Calculated properties

Task: estimate the r²SCAN result for the (112) surface of NiRhB (space group Pnma) (no spin).
Answer: E_surf 2.1 J m⁻²